Lu₂O₂Se (lutetium oxyselenide) [P-3m1] was studied in DFT-PBEsol, where its static ε_r equals 14.2.
Within DFT-PBEsol, WCs₂O₂S₂ [C2/c] (biaxially strained by -2.25% in the (001) plane, cell otherwise fixed) is found to have a static ε_r of 6.0.
Within DFT-PBEsol, AgMgCl₃ [P-31m] ((11-20)-plane biaxial strain: -1.2%) is found to have a static ε_r of 7.3.
Within DFT-PBEsol, HgLiFrS₂ [I-4m2] ([110]–[001] shear strain: +2.25%) (remark: doubtful) is found to have a static ε_r of 13.8.
Within DFT (r2SCAN), Rb₂K₂SeTe [R3m] is found to have a static ε_r of 5.8.
Within DFT (r2SCAN), spinel zinc indate is found to have a static ε_r of 10.5.
Within DFT-PBEsol, TiFr₂Cl₆ [Fm-3m] is found to have a static ε_r of 6.7.
Within DFT-PBEsol, GaB₅P₆ [P31m] (remark: doubtful) is found to have a static ε_r of 10.3.
Within DFT-PBEsol, BAsO₄ (boron arsenate) [F-43m] is found to have a static ε_r of 6.7.
GaO (gallium(II) oxide) [Imm2] (+1% uniaxial deformation along [010], cell otherwise fixed) was studied in DFT (r2SCAN), where its static ε_r equals 7.7.
Within DFT-PBEsol, La₂MgSiO₆ [I4/m] is found to have a static ε_r of 25.3.
Within DFT (r2SCAN), Ti₂CaSrO₆ [Pmc2₁] is found to have a static ε_r of 217.9. In the lab, Sr0.5Ca0.5TiO3 (alloy) shows a static permittivity of 236 (ceramic, at 1.2 GHz).
pyrite-type zinc dioxide ((110)-plane biaxial strain: +0.5%) was studied in DFT (r2SCAN), where its static ε_r equals 10.0.
Within DFT-PBEsol, Zn₃Be₂S₃Se₂ [R3m] is found to have a static ε_r of 8.8.
CaO2 [C2/c] (+3% uniaxial strain along [010]) was studied in DFT-PBEsol, where its static ε_r equals 9.8.
Be₄Si₃CN₈ [C2] (-1.2% axial strain in the [001] direction) was studied in DFT (r2SCAN), where its static ε_r equals 8.5.